{"formula": "gas-phase reaction Ti(SMe)4 → Ti(SMe)3 + SMe", "xc": "ωB97M-V//PBE0-D3(BJ) in PySCF", "remark": "not checked against measurements; unsure, as CCSD(T) disagrees", "bond dissociation enthalpy at 298 K [kJ/mol]": 260.2}
{"formula": "Ni3Al", "sg": "Pm-3m", "case": "Cl migration by the interstitial mechanism, under 1 bar of Cl2, as if the solution stayed dilute and no compound formed", "xc": "RPBE + harmonic transition-state theory on rescaled r2SCAN geometries and vibrations", "remark": "not checked against measurements; run without spin, though r2SCAN would give the crystal moments; the small cell strains the interstitial, raising its energy; the small cell strains the saddle, raising its energy", "log10 of the permeability in atoms/(m s) (100 °C)": -52.0, "log10 of the permeability in atoms/(m s) (400 °C)": -21.0, "log10 of the permeability in atoms/(m s) (800 °C)": -6.6}
{"formula": "amorphous indium gallium oxide with an atomic In:Ga ratio of 2:1", "case": "O atom (bonded to 2 In and 2 Ga at 1.91 to 2.19 Å), defect-free quenched configuration #1", "xc": "r²SCAN", "remark": "such values missed their lab check; a learned potential made the glass", "quadrupole coupling C_Q of ¹⁷O [MHz]": 3.30, "field-gradient asymmetry η": 0.73}
{"formula": "B2/Al3Ti(110) (Al-terminated)", "xc": "r2SCAN+rVV10//rev-vdW-DF2", "remark": "the same calculation in rev-vdW-DF2 missed its lab check", "formation energy (against BH3(g) and H2(g)) [eV]": -1.39}
{"formula": "the reaction Al(CH2CHCH2)I* → AlI* + CH2CHCH2* on Al/Co-terminated CoAl(110)", "xc": "rev-vdW-DF2", "remark": "this method missed its lab check; an earlier saddle may be higher", "activation barrier from the adsorbed reactant [eV]": 0.29}
{"formula": "CF3I adsorption complex on clean Cu(111)", "case": "undissociated, 1.14 molecules/nm²", "xc": "rev-vdW-DF2", "remark": "the same calculation in r2SCAN+rVV10 missed its lab check", "adsorption energy (negative if bound) [eV]": -0.55}
{"formula": "unsupported 6-cation-layer Hf0.5Zr0.5O2 (100) slab cleaved from the antipolar Pbca phase", "case": "Miller indices referred to a 10.0 × 5.2 × 5.1 Å cell, alternating Hf and Zr planes, 1 H2O adsorbed per 27 Å² cell on each surface", "xc": "r2SCAN+rVV10", "remark": "not checked against measurements", "energy relative to the bulk monoclinic (P21/c) phase and free H2O at 0 K [meV per cation]": 299.0, "energy of the crystal that it was cut from relative to the bulk monoclinic (P21/c) phase [meV per cation]": 21.6}
{"formula": "otherwise H-covered 4H-SiC(0001) with bilayer steps", "case": "reaction SiH2Cl2(g) → SiHCl2* + H* (dissociative adsorption; SiHCl2 goes to the C atom and H to the Si atom) at an atom of a step's edge and a top atom bonded to it (bare C and bare Si), 2.62 nm² cell", "xc": "ωB97M-V//r2SCAN+rVV10", "remark": "not checked against measurements", "adsorption energy before reaction (negative if bound) [eV]": -0.78, "reaction energy (from the separated reactants to the product) [eV]": -2.82}